HSE06 gives the (100) surface of MgAg2GeS4 (I-4) (14.1 Å film) a VBM depth below vacuum of 6.76 eV.
r2SCAN predicts that a Sn_Si center in CaZnSi (P63/mmc, #194) (12.5% Sn doping) has a DOS near E_F (about ±0.4 eV) of 0.253 states/eV per atom.
mBEEF predicts that Y2IrNi (Fm-3m, #225) has a DOS near E_F (about ±0.2 eV) of 0.547 states/eV per atom and a Fermi velocity averaged over the Fermi surface of 6.068 10⁵ m/s.
PBEsol gives a V_Ca^× center in Ca6LaTe8 (I4/mmm, #139) (calculated in a cell of 30 atoms) a DOS near E_F (about ±0.4 eV) of 0.614 states/eV per atom.